formula	theory	result
As dopant occupying Si site 1 in layer 5 of an amorphous Ti₀.₅₀(Si,Ge)0.50 contact to Si₀.₅Ge₀.₅ (2 Ge and 2 Si nearest neighbors, sample 2)	r2SCAN (VASP, relaxed, k points: 4)	E_seg (bulk → site) -0.312 eV; change in electron Schottky barrier height -0.573 eV; volume change on adding the dopant 3.02 Å^3
B impurity occupying Si site 2 in atomic plane 1 of an amorphous Ti₀.₃₃(Si,Ge)0.67 contact to Si₀.₅Ge₀.₅ (sample 4, neighbouring atoms: 2 Ti, 2 Ge and 2 Si)	PET-MAD (a learned potential, unrelaxed)	E_seg (bulk → site) -0.138 eV
substitutional S on Si site 1 (3 Ti and 3 Si neighbours) in plane 1 of the a-Ti₀.₅₀Si₀.₅₀/Si contact (wide sample 3)	PET-MAD (a learned potential, unrelaxed)	E_seg (bulk → site) -0.782 eV
phosphorus dopant replacing silicon at site 4 of atomic plane 2 (coordinated by 4 Si) at the interface between silicon and amorphous Pt₀.₅₀Si₀.₅₀, sample 2	r2SCAN (VASP, unrelaxed)	E_seg (bulk → site) -0.818 eV; change in electron Schottky barrier height -0.465 eV
boron dopant replacing silicon at site 2 of atomic plane 3 (coordinated by 4 Si) at the interface between silicon and amorphous Ti₀.₅₀Si₀.₅₀, sample 10	r2SCAN (VASP, relaxed)	E_seg (bulk → site) -0.295 eV; change in electron Schottky barrier height 0.578 eV; volume change on adding the dopant -9.72 Å^3
sulfur replacing germanium at site 3 (surrounded by 1 Ti and 3 Ge) in atomic plane 1 of sample 3 of an amorphous Ti₀.₅₀Ge₀.₅₀ contact on germanium	r2SCAN (VASP, relaxed)	E_seg (bulk → site) -1.85 eV; change in electron Schottky barrier height -0.433 eV; volume change on adding the dopant 0.187 Å^3
arsenic dopant replacing silicon at site 1 of atomic plane 2 (coordinated by 4 Si) at the interface between silicon and amorphous Ti₀.₅₀Si₀.₅₀, sample 21	r2SCAN (our DFT code, unrelaxed)	E_seg (bulk → site) -0.616 eV; change in electron Schottky barrier height -0.457 eV
Se_Si impurity at film site 6 in wide sample 3 of the Si/a-Ti₀.₅₀Si₀.₅₀ interface (local coordination 7 Ti + 2 Si)	r2SCAN (VASP, relaxed)	E_seg (bulk → site) -1.22 eV; change in electron Schottky barrier height 0.0377 eV; volume change on adding the dopant 7.05 Å^3